Calculated properties

ordered In0.9375Al0.0625Sb (043) (Cm, no. 8); r²SCAN+rVV10; E_surf 0.51 J/m2
Hg8Cd3MoTe12 (P1), (101) surface; r²SCAN+rVV10; E_surf 0.29 J/m2
orthorhombic perovskite YScO3 (100); r²SCAN+rVV10; E_surf 1.63 J/m2
calcium titanium tin oxide CaTi2SnO6 (Amm2, no. 38), (001) surface plane; GGA-PBEsol (remark: may be polar); E_surf 0.93 J/m2